Li₄RaSb₂ in R-3m, no. 166, (0001) in-plane biaxial strain of +0.5% / r2SCAN meta-GGA / calculated minimum direct band gap 1.447 eV
iron monoaluminide in Imma, no. 74, under 2 GPa / r2SCAN+SOC / magnetic moment 1.08 μB/atom